Computed values

Q: What does DFT-r2SCAN give for Rb2KCO3F (C2)?
A: The shear elastic modulus is 13 GPa and the modulus of elasticity in tension is 34 GPa.

Task: estimate the DFT-r2SCAN result for CrCeN2 (Pnma).
Answer: shear elastic modulus 114 GPa and modulus of elasticity in tension 285 GPa

Task: estimate the DFT-r2SCAN result for Ga9Co3Sm2 (Cmcm).
Answer: shear elastic modulus 74 GPa and modulus of elasticity in tension 184 GPa

Task: estimate the DFT-r2SCAN result for Sr2OI2 (Ibam).
Answer: shear elastic modulus 10 GPa and modulus of elasticity in tension 28 GPa

Task: estimate the r2SCAN+U result for VMg4O5 (I4/m).
Answer: shear elastic modulus 129 GPa and modulus of elasticity in tension 309 GPa

Task: estimate the DFT-r2SCAN result for SnTi3C (Cmcm).
Answer: shear elastic modulus 86 GPa and modulus of elasticity in tension 214 GPa

Task: estimate the DFT-r2SCAN result for Mn4Al5 (C2/m).
Answer: shear elastic modulus 77 GPa and modulus of elasticity in tension 183 GPa

Q: What does DFT-r2SCAN give for AlSiCN (P3m1)?
A: The shear elastic modulus is 157 GPa and the modulus of elasticity in tension is 380 GPa.

Q: What does DFT-r2SCAN give for ZnTi3O (Cmcm)?
A: The shear elastic modulus is 98 GPa and the modulus of elasticity in tension is 243 GPa.

Q: What does r2SCAN+U give for VBa2Si2O8 (P4bm)?
A: The shear elastic modulus is 44 GPa and the modulus of elasticity in tension is 114 GPa.

Task: estimate the r2SCAN+U result for TlFe3S2O14H6 (R-3m).
Answer: shear elastic modulus 35 GPa and modulus of elasticity in tension 86 GPa

Q: What does DFT-r2SCAN give for Hf6NiGa2 (P-62m)?
A: The shear elastic modulus is 74 GPa and the modulus of elasticity in tension is 186 GPa.

Task: estimate the DFT-r2SCAN result for RhScTe (F-43m).
Answer: shear elastic modulus 52 GPa and modulus of elasticity in tension 137 GPa

Task: estimate the r2SCAN+U result for CrGaTeO6 (P4_2nm).
Answer: shear elastic modulus 117 GPa and modulus of elasticity in tension 297 GPa

Q: What does r2SCAN+rVV10 give for BiSb3Se6 (Pmc2_1)?
A: The shear elastic modulus is 13 GPa and the modulus of elasticity in tension is 34 GPa.

Task: estimate the r2SCAN+U result for Sr4V4O11 (Pm).
Answer: shear elastic modulus 79 GPa and modulus of elasticity in tension 200 GPa

Task: estimate the DFT-r2SCAN result for chalcopyrite MgSnAs2 (I-42d).
Answer: shear elastic modulus 25 GPa and modulus of elasticity in tension 64.9 GPa

Task: estimate the DFT-r2SCAN result for HgCu4Er (F-43m).
Answer: shear elastic modulus 56 GPa and modulus of elasticity in tension 145 GPa

Q: What does DFT-r2SCAN give for cubic double perovskite strontium aluminum tantalate?
A: The shear elastic modulus is 119 GPa and the modulus of elasticity in tension is 296 GPa.

Task: estimate the r2SCAN+rVV10 result for CuCaAs (P6_3/mmc).
Answer: shear elastic modulus 52 GPa and modulus of elasticity in tension 125 GPa

Q: What does r2SCAN+U give for GeV3O9 (Cc)?
A: The shear elastic modulus is 33 GPa and the modulus of elasticity in tension is 77 GPa.

Task: estimate the DFT-r2SCAN result for B27 titanium monosilicide.
Answer: shear elastic modulus 106 GPa and modulus of elasticity in tension 259 GPa
Experimentally, it has a Young's modulus of 214.84 GPa.

Q: What does r2SCAN+rVV10 give for YTlCs2Br6 (Fm-3m)?
A: The shear elastic modulus is 5 GPa and the modulus of elasticity in tension is 15 GPa.

Task: estimate the DFT-r2SCAN result for Mn2ScBC (Cmcm).
Answer: shear elastic modulus 110 GPa and modulus of elasticity in tension 272 GPa